Simulation summary

Compound & Space group & System & Functional & Remark & Result \\
\hline
AgNa2Cl3 & P-3m1 & - & AK13 & doubtful & hole effective mass (harmonic mean over directions) 4.511 m_e \\
CoInMn$_{2}$ & No. 216 & (001) in-plane biaxial strain of +2.4% & PBEsol & doubtful & DOS near E$_{F}$ (about ±0.2 eV) 0.687 states/eV per atom; average band velocity magnitude at E$_{F}$ 1.873 10⁵ m/s; spin polarisation of the electronic states near the Fermi level -2.60 %; maximum spin magnetic moment on a single atom 3.153 Bohr magnetons; magnetocrystalline anisotropy energy E$_{MCA}$ (positive favors an easy axis) -0.033 meV atom⁻¹; magnetocrystalline anisotropy constant K (K > 0 for an easy axis) -0.396 MJ/m³ \\
GeNbSiZr & No. 47 & - & r2SCAN & - & ρ$_{calc}$ 6.773 g/cc; mean nearest-neighbour distance 2.682 Å; a-axis length 3.760 Å; lattice parameter b 3.826 Å; c 4.856 Å; mean Nb-site bond distance (CN = 12) 2.948 Å \\
F$_{6}$MoNi & No. 148 & - & r2SCAN & - & E$_{form}$ -2.5 eV/atom \\